Simulation summary

1. pyrochlore Gd2Mn2O7, ion: Cu, by: interstitial, directions: 1: r2SCAN (on a learned potential's structures, which DFT didn't relax again where its forces were small, with any size correction from that potential's own relaxations) migration barrier for interstitial Cu along the easiest path 1.80 eV
2. Cu2HgSnSe3S (space group Cm), neutral Se vacancy: r²SCAN change of the net moment by a vacancy 0.00 μB
3. BaIrO4 (space group P-1): r²SCAN (remark: the magnetic order is undecided) net magnetic moment 0.00 μB per atom
4. BaW24Al6B24 (space group P-42m): r²SCAN bulk modulus 191 GPa
5. ScTi2Tc4 (space group R-3m), (0001)-oriented surface: r²SCAN surface energy 2.70 J/m²
6. LiLaO2 (space group P21/c): PBEsol volume 12.8 Å³ per atom
7. Zr3C2Sb (space group P6_3/mmc): a learned potential, on slabs that it relaxed and DFT didn't mean surface energy of the equilibrium shape, from slabs that a learned potential relaxed and DFT didn't 1.95 J/m², share of the equilibrium shape on its main form of face, from slabs that a learned potential relaxed and DFT didn't 51 %, flatness of the equilibrium shape, from slabs that a learned potential relaxed and DFT didn't 1.13, elongation of the equilibrium shape, from slabs that a learned potential relaxed and DFT didn't 1, sphericity of the equilibrium shape, from slabs that a learned potential relaxed and DFT didn't 0.92
8. Ca3Sc2Ti3O12 (space group Ia-3d): r²SCAN volume 12.7 Å³ per atom